Simulation summary

Task: estimate the HSE06 hybrid DFT result for a (010) film of Ca2PbSnO6 (about 12 Å thick (on the ordered crystal's own axes), with S for the outermost O).
Answer: theoretical Eg (direct) 1.990 eV

Task: estimate the HSE06 hybrid DFT result for a (110) slab of IrFr3F6 (Fm-3m) (13.6 Å thick layer) (remark: doubtful: the cells may differ in a second way, such as a distortion that only some of them made, so their differences needn't come from the stated change).
Answer: theoretical Eg (direct) 2.993 eV

Task: estimate the HSE06@PBE result for a (100) slab of Ga2In3P5 (C2) (18.0 Å thick layer).
Answer: theoretical Eg (direct) 1.831 eV

Task: estimate the r2SCAN meta-GGA result for a (10-10) slab of Cd3S2Te (P63mc) (3.7 Å thick layer).
Answer: theoretical Eg (direct) 1.790 eV